Computed values

r2SCAN+SOC run on Sr6Au9Ag3Al10Cd2 (P2, monoclinic), dopants far apart finished: electronic DOS in a window of about ±0.4 eV centered on the Fermi energy = 0.442 states/eV per atom
LDA run on (001) BaSnS3 surface (Pnma, orthorhombic), thickness t = 14.5 Å finished: electron affinity = 3.7 eV
r2SCAN+SOC run on (11-20) Pt2CuIn4 surface (R-3m, rhombohedral), thickness t = 4.3 Å (remark: doubtful: it includes the strain energy of another functional's geometry) finished: surface energy γ = 1.0 J m-2
WC run on (100) Au4Cu3 surface (I4/mmm, tetragonal), thickness t = 5.8 Å (remark: doubtful) finished: electronic DOS in a window of about ±0.2 eV centered on the Fermi energy = 0.242 states/eV per atom
r²SCAN run on HfTa2NbC4 (Pmm2, orthorhombic) finished: lattice constant a = 3.183 angstrom, b lattice parameter = 4.510 angstrom, c-axis lattice parameter = 6.379 angstrom
PBEsol run on MgIr2In (Fm-3m) finished: ΔEf = -0.2 eV per atom
SevenNet-0 (machine-learned potential) run on LaAg8Zn4 (C2/m), neutral Ag-on-Zn antisite, 26-atom cell, from the pure elements finished: formation energy E_f = 0.3 eV
r²SCAN run on Be2Ag4SiGeTe8 (Amm2, orthorhombic) finished: calculated E_gap = 0.0 eV
SevenNet-0 (machine-learned potential) run on Zr4C2NO (Cmmm, orthorhombic) finished: V/N = 13 Å3/atom
optPBE-vdW run on Ti5Al2C3 MAX phase, substitutional vanadium on the aluminum site, sublattice concentration 1/8 (remark: doubtful: it includes the strain energy of another functional's geometry) finished: substitutional energy = 1.9 eV
r²SCAN run on YRu2Zn2C (P4/mmm, tetragonal), neutral hydrogen at an interstitial site, 24-atom supercell finished: electronic DOS in a window of about ±0.4 eV centered on the Fermi energy = 0.408 states/eV per atom
HSE06 run on (10-10) Y2Zn6Ge3 surface (P-62m, hexagonal), thickness t = 6.5 Å finished: electronic DOS in a window of about ±0.2 eV centered on the Fermi energy = 0.345 states/eV per atom
r²SCAN run on Sc2Rh4ZnSn (R-3m, rhombohedral), substitutional aluminum on the zinc site, sublattice concentration 1/4 finished: lattice constant a = 4.446 angstrom, c-axis lattice parameter = 21.81 angstrom, avg. dopant–NN distance (8 neighbors) = 2.682 angstrom, volumetric strain based on volume per atom = 0.110 %
HSE06 run on W2C (Pbcn, orthorhombic), substitutional vanadium on the tungsten site, sublattice concentration 1/16 finished: substitutional energy = -1.2 eV
r2SCAN+D3(BJ) run on Bi2Sb4Se4Te5 (P1, triclinic), neutral antimony vacancy (site 2 of 4), 30-atom supercell finished: mean outward NN displacement Δr around the defect = -0.016 angstrom, max. displacement of host atoms = 0.212 angstrom
PBEsol+D3(BJ) run on (110) InGaAlP3 surface (Cmc21, orthorhombic), thickness t = 11.6 Å finished: ionization potential (IP) = 5.4 eV
PBEsol run on BaAl2O4 (Ama2, orthorhombic), neutral aluminum vacancy, 42-atom supercell finished: total spin moment ms of the cell = 3 μB, highest spin moment of any atom = 0.567 μB
HSEsol run on (110) Cu2CdSiS2Te2 surface (Fmm2, orthorhombic), thickness t = 11.5 Å finished: electron affinity = 4.0 eV
HSE06 run on (100) VRh surface (Cmmm, orthorhombic), thickness t = 8.6 Å finished: calculated E_gap = 0.0 eV
rVV10 run on PtTiNb2S8 (P3m1), neutral Pt-on-S antisite (site 5 of 8), 36-atom cell, from the pure elements finished: formation energy E_f = 2.1 eV
HSE06 run on Tl2InWO3F3 (R3, rhombohedral) finished: onset energy of strong light absorption (abs. coeff. 10/μm) = 3.886 eV, R at 589 nm = 11.50 %, 589 nm refractive index = 2.026, k at 589 nm = 0.000, 193 nm refractive index = 2.248, k at 193 nm = 0.950
PBEsol run on CoNiCu4 (Cm, monoclinic) finished: ΔEf = 0.1 eV per atom
r²SCAN run on TlSe-type InGaTe2, substitutional beryllium on the gallium site, sublattice concentration 1/8 finished: calculated gap between the highest occupied and lowest unoccupied levels = 0.000 eV
r2SCAN+SOC run on (110) La3ZnIn2 surface (P4/mmm, tetragonal), thickness t = 8.0 Å finished: work function = 3.2 eV